compound  symmetry  method  result
hexagonal Al$_3$ScSe$_6$  No. 177  a learned potential, quasi-harmonic to first order, on a structure that the potential relaxed and DFT didn't  MLIP-predicted CLTE at room temperature, averaged over the three axes 11.9 ×10⁻⁶ K⁻¹; mean α$_L$ (ML potential, 300–1000 K) 12.5 ×10⁻⁶ K⁻¹; MLIP-predicted mode-averaged Gruneisen parameter at room temperature 0.46; thermal pressure coefficient αK_T at room temperature (MLIP) 0.53 MPa/K; linear thermal expansion coefficient along the a axis at room temperature from a machine-learning potential 14.5 ×10⁻⁶ K⁻¹; coefficient of thermal expansion in the b direction at room temperature calculated with a machine learning interatomic potential 14.5 ×10⁻⁶ K⁻¹
rhombohedral YBO$_3$  No. 167  a learned potential, quasi-harmonic to first order, on a structure that the potential relaxed and DFT didn't  MLIP-predicted CLTE at room temperature, averaged over the three axes 2.1 ×10⁻⁶ K⁻¹; mean α$_L$ (ML potential, 300–1000 K) 3.2 ×10⁻⁶ K⁻¹; MLIP-predicted mode-averaged Gruneisen parameter at room temperature 0.39; thermal pressure coefficient αK_T at room temperature (MLIP) 0.90 MPa/K; linear thermal expansion coefficient along the a axis at room temperature from a machine-learning potential -2.2 ×10⁻⁶ K⁻¹; coefficient of thermal expansion in the b direction at room temperature calculated with a machine learning interatomic potential -2.2 ×10⁻⁶ K⁻¹
trigonal MnYAsO$_6$  No. 149  a learned potential, quasi-harmonic to first order, on a structure that the potential relaxed and DFT didn't  MLIP-predicted CLTE at room temperature, averaged over the three axes 2.5 ×10⁻⁶ K⁻¹; mean α$_L$ (ML potential, 300–1000 K) 3.8 ×10⁻⁶ K⁻¹; MLIP-predicted mode-averaged Gruneisen parameter at room temperature 0.51; thermal pressure coefficient αK_T at room temperature (MLIP) 1.32 MPa/K; linear thermal expansion coefficient along the a axis at room temperature from a machine-learning potential 1.8 ×10⁻⁶ K⁻¹; coefficient of thermal expansion in the b direction at room temperature calculated with a machine learning interatomic potential 1.8 ×10⁻⁶ K⁻¹
cubic ordered LiI$_{0.25}$Cl$_{0.75}$  No. 223  a learned potential, quasi-harmonic to first order, on a structure that the potential relaxed and DFT didn't  MLIP-predicted CLTE at room temperature, averaged over the three axes 36.3 ×10⁻⁶ K⁻¹; MLIP-predicted mode-averaged Gruneisen parameter at room temperature 1.59; thermal pressure coefficient αK_T at room temperature (MLIP) 2.95 MPa/K; linear thermal expansion coefficient along the a axis at room temperature from a machine-learning potential 36.3 ×10⁻⁶ K⁻¹; coefficient of thermal expansion in the b direction at room temperature calculated with a machine learning interatomic potential 36.3 ×10⁻⁶ K⁻¹; thermal expansion coefficient along the c axis at room temperature from a machine-learned potential 36.3 ×10⁻⁶ K⁻¹